crystal & symmetry & system & method & remark & result \\
\hline
Sc$_{4}$CSe$_{3}$ & Cmmm & - & r2SCAN & - & density of states N(E) averaged over approximately E$_{F}$ ± 0.4 eV 0.349 states/eV per atom; arithmetic mean of the Voigt and Reuss shear moduli 67.82 GPa; polycrystalline Young's modulus (Hill) 165.7 GPa; Voigt-Reuss-Hill Poisson ratio ν$_{VRH}$ 0.222; longitudinal sound velocity v$_{l}$ (polycrystalline) 6.273 km s⁻¹; shear sound speed (polycrystalline) 3.750 km s⁻¹ \\
NiMo$_{3}$Nb$_{4}$ & Pmmm & - & MACE-MPA-0 (machine-learned potential) & - & volume 16.4 Å³/atom \\
Mn$_{5}$RbS$_{8}$ & C2/m & - & r2SCAN & doubtful: it includes the strain energy of another functional's geometry & E$_{f}$ -0.83 eV per atom \\
CrLi$_{5}$Cl$_{8}$ & Cmmm & neutral Cl vacancy (next to 5 Li), 28 atoms per supercell, pure elements as reference & PET-OMat-S (machine-learned potential) & - & formation enthalpy 2.65 eV \\
(11-20)-oriented LaOH surface & R-3m & 8.0-Å-thick slab & HISS & - & CBM depth below vacuum 0.98 eV \\
β-Y$_{2}$Si$_{2}$O$_{7}$ & - & Na on the Y site, 1 in every 6 substituted & r2SCAN & - & cell length a 6.829 Å; b-axis length 9.142 Å; c-axis length 4.789 Å; mean distance between the dopant and its 6 nearest neighbours 2.453 Å; volumetric strain based on volume per atom 1.982 % \\
SnGe$_{5}$Te$_{6}$ & Pm & C on the Ge site (site 3 of 3), 1 in every 10 substituted & PBEsol & - & ΔE$_{sub}$ 4.24 eV \\
TaW2 & I4/mmm & neutral N interstitial, 27-atom cell, W-rich & PET-OMat-S (machine-learned potential) & - & formation enthalpy -0.88 eV \\